{"formula": "InMgZr₂", "sg": "Cmmm, orthorhombic", "xc": "vdW-DF3-opt1", "mean density of states in a window of roughly ±0.4 eV centred on E_F [states/eV per atom]": 0.848}
{"formula": "monoclinic zirconium molybdate", "sg": "C2/c, monoclinic", "case": "uniaxial [100] strain of +1%", "xc": "HSE06 hybrid DFT", "theoretical band gap [eV]": 4.36}